Computed values

With r2SCAN-D4//ωB97X-D3(BJ), we obtain for the gas-phase dissociation AlMe3(NCMe) → AlMe3 + MeCN (NCMe: acetonitrile) (remark: not checked against measurements) a bond dissociation energy at 0 K of 0.78 eV. With B2GP-PLYP-D3(BJ)//ωB97X-D3(BJ), we obtain for the gas-phase bond fission of MoHF2 yielding MoHF + F (remark: not checked against measurements) a bond dissociation energy at 0 K of 5.37 eV. Calculations on the gas-phase dissociation Ir(SiH3)(CO)2 → Ir(CO)2 + SiH3 with ωB97M-V//ωB97X-D3(BJ) (remark: not checked against measurements; includes a large, rough spin-orbit shift) yield a bond dissociation energy at 0 K of 2.70 eV. With PBE0-D3(BJ)//ωB97X-D3(BJ), we obtain for the gas-phase dissociation Fe(C4H6)(CO)3 → Fe(CO)3 + 1,3-C4H6 (ligand: butadiene) (remark: not checked against measurements; the double hybrid and the other functionals disagree) a bond dissociation energy at 0 K of 2.29 eV. With B2GP-PLYP-D3(BJ)//ωB97X-D3(BJ), we obtain for the gas-phase dissociation Sc(vinyl)Cl2 → Sc(vinyl)Cl + Cl (remark: not checked against measurements) a bond dissociation energy at 0 K of 5.30 eV. Calculations on the gas-phase dissociation RhMe(CO) → RhMe + CO with ωB97M-V//ωB97X-D3(BJ) (remark: not checked against measurements; a ground state's spin is unsure) yield a bond dissociation energy at 0 K of 1.83 eV. With CCSD(T)//ωB97X-D3(BJ), we obtain for the gas-phase dissociation Ga(tBu) → Ga + tBu (remark: not checked against measurements) a bond dissociation energy at 0 K of 2.23 eV. Calculations on the gas-phase dissociation Si(OMe)3(OEt) → Si(OMe)3 + OEt with PBE0-D3(BJ)//ωB97X-D3(BJ) (remark: not checked against measurements; a structure keeps a stray imaginary mode) yield a bond dissociation energy at 0 K of 5.00 eV. With r2SCAN-D4//ωB97X-D3(BJ), we obtain for the gas-phase dissociation SeCl(NHMe) → Se(NHMe) + Cl (remark: not checked against measurements) a bond dissociation energy at 0 K of 2.60 eV. Calculations on the gas-phase dissociation TaH2F3 → TaHF3 + H with CCSD(T)//ωB97X-D3(BJ) (remark: not checked against measurements) yield a bond dissociation energy at 0 K of 2.83 eV. Calculations on the gas-phase dissociation InMe2(OCH2CF3) → InMe(OCH2CF3) + CH3 with B2GP-PLYP-D3(BJ)//ωB97X-D3(BJ) (remark: not checked against measurements) yield a bond dissociation energy at 0 K of 2.61 eV. With B2GP-PLYP-D3(BJ)//ωB97X-D3(BJ), we obtain for the gas-phase dissociation MgCp(NCO) → MgCp + NCO (remark: not checked against measurements) a bond dissociation energy at 0 K of 4.97 eV. With r2SCAN-D4//ωB97X-D3(BJ), we obtain for the gas-phase dissociation SiMe2(NMe2)2 → SiMe(NMe2)2 + CH3 (remark: not checked against measurements) a bond dissociation energy at 0 K of 3.57 eV. With PBE0-D3(BJ)//ωB97X-D3(BJ), we obtain for the loss of PH3 from Mo(CO)5(PH3) to give Mo(CO)5 in the gas phase (remark: not checked against measurements) a bond dissociation energy at 0 K of 1.48 eV. Calculations on the loss of NH2 from Sn(NH2)3 to give Sn(NH2)2 in the gas phase with ωB97M-V//ωB97X-D3(BJ) (remark: not checked against measurements) yield a bond dissociation energy at 0 K of 1.22 eV. Calculations on the gas-phase dissociation toluene → Ph + CH3 with ωB97M-V//ωB97X-D3(BJ) (remark: not checked against measurements) yield a bond dissociation energy at 0 K of 4.42 eV. Calculations on the gas-phase dissociation MgCl(NHtBu) → Mg(NHtBu) + Cl with ωB97M-V//ωB97X-D3(BJ) (remark: not checked against measurements) yield a bond dissociation energy at 0 K of 4.98 eV. With r2SCAN-D4//ωB97X-D3(BJ), we obtain for the loss of NH2 from SnF(NH2)3 to give SnF(NH2)2 in the gas phase (remark: not checked against measurements) a bond dissociation energy at 0 K of 2.77 eV. With r2SCAN-D4//ωB97X-D3(BJ), we obtain for the gas-phase dissociation Cu(hfac)(vtms) → Cu(vtms) + hfac (hfac: hexafluoroacetylacetonato, vtms: vinyltrimethylsilane) (remark: not checked against measurements) a bond dissociation energy at 0 K of 5.37 eV. With r2SCAN-D4//ωB97X-D3(BJ), we obtain for the gas-phase dissociation CrCl → Cr + Cl (remark: not checked against measurements) a bond dissociation energy at 0 K of 3.84 eV. With PBE0-D3(BJ)//ωB97X-D3(BJ), we obtain for the gas-phase dissociation IrH(PF3)3 → IrH(PF3)2 + PF3 (remark: not checked against measurements) a bond dissociation energy at 0 K of 2.26 eV. With r2SCAN-D4//ωB97X-D3(BJ), we obtain for the gas-phase dissociation Rh(acac)(C4H6) → Rh(acac) + 1,3-C4H6 (acac: acetylacetonato, ligand: butadiene) (remark: not checked against measurements; a ground state's spin is unsure) a bond dissociation energy at 0 K of 3.39 eV. Calculations on the gas-phase bond fission of SiF2ClBr yielding SiF2Br + Cl with CCSD(T)//ωB97X-D3(BJ) (remark: not checked against measurements) yield a bond dissociation energy at 0 K of 4.88 eV. With PBE0-D3(BJ)//ωB97X-D3(BJ), we obtain for the gas-phase dissociation hfac → CF3CCHC(O)CF3 + O (parent molecule: the neutral radical of the hexafluoroacetylacetonato ligand) (remark: not checked against measurements) a bond dissociation energy at 0 K of 5.34 eV. With r2SCAN-D4//ωB97X-D3(BJ), we obtain for the gas-phase bond fission of IrOCl2 yielding IrCl2 + O (remark: not checked against measurements) a bond dissociation energy at 0 K of 4.65 eV. With CCSD(T)//ωB97X-D3(BJ), we obtain for the gas-phase bond fission of NiCl(OH) yielding Ni(OH) + Cl (remark: not checked against measurements; spin-contaminated) a bond dissociation energy at 0 K of 4.28 eV. Calculations on the gas-phase dissociation GaH2(OSiMe3) → GaH(OSiMe3) + H with ωB97M-V//ωB97X-D3(BJ) (remark: not checked against measurements) yield a bond dissociation energy at 0 K of 3.33 eV. With ωB97M-V//ωB97X-D3(BJ), we obtain for the gas-phase bond fission of SOF3 yielding SF3 + O (remark: not checked against measurements) a bond dissociation energy at 0 K of 3.97 eV. With PBE0-D3(BJ)//ωB97X-D3(BJ), we obtain for the gas-phase dissociation Ru(EtCp)Et(CO) → RuEt(CO) + EtCp (remark: not checked against measurements) a bond dissociation energy at 0 K of 4.00 eV. Calculations on the loss of N2 from W(CO)4(N2) to give W(CO)4 in the gas phase with r2SCAN-D4//ωB97X-D3(BJ) (remark: not checked against measurements) yield a bond dissociation energy at 0 K of 1.18 eV. Calculations on the gas-phase dissociation TaO(OMe)3 → TaO(OMe)2 + OCH3 with PBE0-D3(BJ)//ωB97X-D3(BJ) (remark: not checked against measurements) yield a bond dissociation energy at 0 K of 4.79 eV. With PBE0-D3(BJ)//ωB97X-D3(BJ), we obtain for the gas-phase dissociation Mo(NtBu)2Me → Mo(NtBu)Me + NtBu (remark: not checked against measurements; the double hybrid and the other functionals disagree) a bond dissociation energy at 0 K of 4.61 eV.